Calculated properties

We ran r2SCAN on HSE06 geometries on Ti on Hf's site next to Zr on Hf's site in HfO2 in Pca21 (charge +1, spin 1/2, about C1 symmetry, nucleus: Hf with 7 O at 2.09 to 2.23 Å, 2.14 Å from the atom with the most spin) (remark: a lower, rearranged state exists; the electron may be partly the host's own) and found that its net spin on the atom (in its Voronoi cell) is -0.009 electrons. When In_Hf defect near the interface between amorphous HfO$_2$ and the amorphous InGa$_3$Zn$_2$O$_8$ beneath it (within a-HfO$_2$, 0.4 Å beyond interface 1, first shell of 6 O) is calculated with TASK (remark: one site in one model; involves a charge at which the stack's own anions bond to each other; not converged with the cell's size; the same calculation in HSE06 missed its lab check), the transition level above valence band of amorphous InGa3Zn2O8 (+1/-1) is 0.76 eV. We ran DFT-r2SCAN on Ge migration by the interstitial mechanism in IrSi in Pnma (axes b < a < c) and found that its Bader charge of Ge (in the lowest state) is 0.46 e, its magnetic moment of Ge (in the lowest state) is 0 μB, its relaxation volume (in the lowest state) is 17.2 Å³, its shortest Ge-Ir distance (in the lowest state) is 2.41 Å and its shortest Ge-Si distance (in the lowest state) is 2.42 Å. We ran DFT-r2SCAN on a Si–Si defect pair (SiY–SiY) in cubic yttrium oxide (charge +2, on the Y site with 6 O at 2.25 to 2.33 Å, atom: O with 1 Si at 1.69 Å and 3 Y at 2.43 to 2.54 Å, 1.7 Å from the defect) and found that its Bader charge of O (ground state) is -1.58 e and its change in the Bader charge of O (from the perfect crystal) is -0.11 e. When N out-diffusion at the Si-terminated MnP-type RhSi(011) surface (b shortest, c longest (b < a < c), N layer of 5.1 nm⁻², 4 per cell, least tightly bound atom from its most stable site at depth ≤ 2.15 Å to its most stable site on the surface, with the others still on the surface) is calculated with r2SCAN+rVV10 + harmonic transition-state theory on rescaled rev-vdW-DF2 geometries and vibrations (remark: not checked against measurements; the saddle leads to a state with another adatom moved), the log10 of the rate constant in s⁻¹ (200 °C) is 1.1, the log10 of the rate constant in s⁻¹ (300 °C) is 3.2 and the log10 of the rate constant in s⁻¹ (400 °C) is 4.7. We ran binary-encounter-Bethe (BEB) theory on G0W0 levels//ωB97X-D3(BJ) on gaseous AlMe2(OSiH3) (name: dimethyl(siloxo)aluminium) (remark: not checked against measurements) and found that its electron-impact ionization rate coefficient (Maxwellian electrons, kT = 2 eV) is 2.8e-16 m³/s, its electron-impact ionization rate coefficient (Maxwellian electrons, kT = 3 eV) is 2.7e-15 m³/s, its electron-impact ionization rate coefficient (Maxwellian electrons, kT = 5 eV) is 1.9e-14 m³/s and its electron-impact ionization rate coefficient (Maxwellian electrons, kT = 10 eV) is 1.1e-13 m³/s. We ran DFT-r2SCAN on zinc telluride(100) in F$\bar{4}$3m (topmost Te atom on the Zn-terminated side of a relaxed 18.3 Å, 1×1 slab cleaved across a 1.53 Å interplanar gap, opposite side Te-terminated) (remark: the clean faces are a reconstruction, which may need heat to form; may depend on the slab's thickness) and found that its outward displacement from the bulk site is 0.31 Å, its lateral displacement from the bulk site is 0.06 Å, its Bader charge is -0.55 e and its shortest Te-Zn distance is 2.71 Å. When an In atom (bonded to 5 O; 3.39 Å from the defect) at interstitial H (charge -1; as a hydroxyl; nearest metals In at 2.4 Å, In at 2.5 Å, Zn at 2.6 Å, Zn at 2.8 Å and In at 3.0 Å) in amorphous indium zinc oxide with an atomic In:Zn ratio of 1:3 is calculated with DFT-r2SCAN (remark: such values missed their lab check, which had only other elements; a learned potential made the glass; it may ionize in a larger cell; metals trap two of the electrons, and in HSE06 such forms are almost never as stable as charge +1), the quadrupole coupling C_Q of ¹¹⁵In is 177 MHz and the field-gradient asymmetry η is 0.10. When wurtzite-type ZnO substituted with sodium on 8.33% of the cation sites and compensating oxygen vacancies on 4.17% of the oxygen sites (no applied stress, one quasirandom Zn$_{44}$Na$_4$O$_{46}$ supercell, single-domain homogeneous reversal by way of the h-BN-type structure) is calculated with DFT-r2SCAN (remark: the same calculation in r2SCAN+rVV10 missed its lab check; real films switch at far lower fields), the intrinsic coercive field from the path's steepest slope (forward) is 16.9 MV/cm and the intrinsic coercive field from the path's steepest slope (backward) is 17.5 MV/cm. When a N–Ti defect pair (NO–TiMg) in rock salt magnesium oxide (most favourable atomic arrangement for each defect charge) is calculated with DFT-r2SCAN (remark: the supercell may bias an open shell's anisotropy; not checked against measurements), the slope of the formation energy with tensile biaxial strain in the (001) plane (charge 0, minimum over orientations) is -81 meV/%, the slope of the formation energy with tensile biaxial strain in the (001) plane (charge 0, maximum over orientations) is -48 meV/%, the slope of the formation energy with tensile strain under uniaxial stress along [110] (charge 0, minimum over orientations) is -38 meV/% and the slope of the formation energy with tensile strain under uniaxial stress along [110] (charge 0, maximum over orientations) is -23 meV/%. When the first intermediate in HF-induced Si–O bond rupture in water for a Si(OH)$_2$F–OSi(OH)$_3$ cluster representing SiO$_2$ (1 further explicit water, etchant at 1 mol/L, associative path; at this point: adduct) is calculated with B3LYP-D4/C-PCM, the Si-O distance (bond to the leaving group) is 1.675 Å. When an O atom (neighbours Ga at 1.81 Å (which has 4 O), Zn at 1.87 Å (4 O), Zn at 2.07 Å (5 O); 2.63 Å from the defect) at an O vacancy (charge +2; the missing O was bonded to 2 Ga and 2 Zn; nearest metals Ga at 2.2 Å, Zn at 2.4 Å, Zn at 2.5 Å, Ga at 2.6 Å and Ga at 3.2 Å) in amorphous gallium zinc oxide with an atomic Ga:Zn ratio of 1:1 (1 eV smearing, energy calibration from the experimental ZnO peak position) is calculated with LAK with a full core hole on r2SCAN geometries (remark: such values missed their lab check; a learned potential made the glass), the onset of the O K-edge absorption (where the cross-section reaches 0.25 Mb) is 531.40 eV, the centroid of the O K-edge absorption (over 528 to 548 eV) is 538.52 eV, the peak energy of the O K-edge absorption (1st of 4 peaks) is 534.8 eV, the peak energy of the O K-edge absorption (2nd of 4 peaks) is 541.4 eV, the peak energy of the O K-edge absorption (3rd of 4 peaks) is 543.7 eV and the peak energy of the O K-edge absorption (4th of 4 peaks) is 546.0 eV. When a Ga atom (in C2H6Ga; bonded to 2 C, and to 2 O of the surface) of the adsorbed product of the step O-H* + GaMe3 → O-GaMe2* + CH4 on Ge(100)-(2×1), with one OH and one H on each dimer, and every OH on the same side of the row (coverage 0.78 per nm²) is calculated with r2SCAN+rVV10 (remark: the product may have lower forms), the shortest bond length Ga-C is 1.95 Å, the longest bond length Ga-C is 1.96 Å, the shortest bond length Ga-O (to the surface) is 1.86 Å, the longest bond length Ga-O (to the surface) is 2.18 Å and the height above the adsorbate-free surface's top heavy atom is 1.1 Å. When amorphous Ir$_{45}$Ta$_{55}$ with one Ir atom replaced by Sn (avg. over sites) is calculated with DFT-r2SCAN (remark: not checked against measurements; a learned potential made the glass; only 2 sites gave a value), the substitution energy (against bulk Sn and bulk Ir) is 1.41 eV. When an O vacancy near the interface of SiO$_2$ on Si$_{0.25}$Ge$_{0.75}$(001) at its own lattice constant (within a-SiO$_2$, 2.9 Å beyond interface 2, first shell of 2 Si) is calculated with DFT-r2SCAN (remark: one site in one model; the same calculation in HSE06 missed its lab check), the effective correlation energy U (charge +1) is -2.62 eV. We ran LAK on r2SCAN geometries on an O atom (bonded to 1 In, 1 Ga and 1 Zn; 3.74 Å from the defect) at interstitial H (charge -1; as H on metal; nearest metals Ga at 1.8 Å, In at 1.9 Å, Ga at 3.1 Å, Ga at 3.3 Å and Ga at 3.3 Å) in a-In–Ga–Zn–O with cation ratio In:Ga:Zn = 1:3:2 (remark: such values missed their lab check; a learned potential made the glass; usually not the lowest form at this charge; includes a lasting rearrangement of the glass) and found that its quadrupole coupling C_Q of ¹⁷O is -5.03 MHz.